Simulation summary

r2SCAN run on Cd2Be4S3Se3 (P3m1, No. 156) finished: calculated E_gap = 2.55 eV
HSE06 run on BeZn4SeTe4 (Imm2) finished: calculated E_gap = 2.31 eV
WC run on ZnTe (F-43m, No. 216), +4.5% [001]/[110] shear strain finished: calculated E_gap = 1.08 eV; vs observed: unstrained ZnTe (F-43m): band gap = 2.26 eV (298 K)
PBEsol+DMFT run on IrCoSi2 (Pmn21, No. 31) finished: calculated E_gap = 0.00 eV